1. Li2CrO3 (lithium chromium oxide) (P-1): r2SCAN+U formation enthalpy -2.22 eV atom⁻¹